Task: estimate the r²SCAN+rVV10 result for the band of the Si-H stretch of SiH bonded to three Si (one mode per cell) at the reacting site before the step O-H* + HfCl4 → O-HfCl3* + HCl on silicon (100)-(2×1) surface with one OH group and one hydrogen atom per dimer and the groups lined up on one side of the row (simulation cell of 1.2 nm²).
Answer: harmonic frequency ω 2149 cm-1, fundamental frequency in the Morse oscillator model 2067 cm-1 and harmonic wavenumber after deuteration (H → D) 1545 cm-1

Task: estimate the DFT (PBEsol) result for YAl (Pm$\bar{3}$m, cubic) (r2SCAN-relaxed structure).
Answer: average carrier speed at the Fermi level 6.17 ×10⁵ m/s

Task: estimate the RPBE//r²SCAN+rVV10 result for Mo(110) slab, initially bare, with Br surface coverage of 7.2 atoms per square nanometre (cell area 0.84 nm²) (remark: r2SCAN+rVV10 missed its lab check on level shifts).
Answer: work function (WF) 4.12 eV and change in surface work function compared with the surface before modification -0.26 eV

Q: What does r2SCAN meta-GGA give for the 14 O atoms (those within 4 Å of the defect) at an O vacancy holding one H (charge +1; as H on metal; the missing O was bonded to 1 In and 3 Zn; nearest metals Zn at 2.0 Å, In at 2.1 Å, Zn at 2.4 Å, Zn at 2.5 Å and Zn at 3.4 Å) in amorphous In-Ga-Zn-O (In:Ga:Zn = 3:1:2) (remark: not checked against measurements; a learned potential made the glass; without the cell's charged background, about 0.2 eV higher per unit of positive charge)?
A: The site-averaged initial-state O 1s CLBE shift relative to the same sites without the defect is 0.16 eV.

Task: estimate the optB86b-vdW on r²SCAN geometries result for Ru migration by the vacancy mechanism in Zr (P63/mmc) (on Zr's site, paired with a vacancy of Zr) (remark: the same calculation in r2SCAN missed its lab check on differences between solutes).
Answer: E$_a$ for diffusion, equilibrium c$_v$ 2.79 eV and activation energy of diffusion at a fixed vacancy concentration 0.63 eV

Q: What does r2SCAN meta-GGA give for Fd-3m Si_(1−x)C_x with x = 0.781% (3.9×10²⁰ substitutional C atoms per cm³) (periodic dopants in the neutral charge state, lattice vectors of the r2SCAN-relaxed undoped host, spin-orbit effects omitted) (remark: the same calculation in HSE06 missed its lab check)?
A: The theoretical doping-induced band gap change between the host-like band edges is -0.006 eV.

Q: What does DFT (PBEsol) give for polar o-Hf$_{0.5}$Zr$_{0.5}$O$_2$ with 12.5% of the cations replaced by Ga and 3.12% of the O sites left vacant as compensation ((001) film, equibiaxial strain 0%, one SQS realization, cell contents Hf$_{14}$Zr$_{14}$Ga$_4$O$_{62}$) (remark: not checked against measurements)?
A: The direction-averaged clamped-strain static permittivity is 25.2, the out-of-plane static dielectric constant at fixed strain is 28.8, the average ion-clamped dielectric constant ε$_∞$ is 5.15, the static k value along the long a-axis at fixed strain is 20.8, the constant-strain static dielectric constant, b-axis component is 26.0 and the ε$_{33}$^S (static, polar axis c) is 28.8.

Q: What does optB88-vdW//r²SCAN+rVV10 give for the reaction O-H* + MoCl5 → O-MoCl4* + HCl at a full inhibitor layer of butyltrihydroxysilane (bound by Si(nBu)(OH)3 + H* → SiC4H11O2* + H2O; 2.8 per nm²) on non-crystalline SiO$_2$ with 4.1 surface OH groups per square nanometer (supercell area of 1.45 nm²) (remark: not checked against measurements; one patch of a glass that a learned potential made; the slab has a lower form)?
A: The energy of the transition state with respect to the separated reactants is 0.43 eV, the energy barrier with respect to the adsorbed state is 1.66 eV, the change in transition-state energy on inhibition, inhibited minus uninhibited, most favourable site on each surface is 1.05 eV, the ΔE, separated reactants → adsorbed products is 0.09 eV and the overall energy change of reaction from isolated reactants to isolated products is -0.02 eV.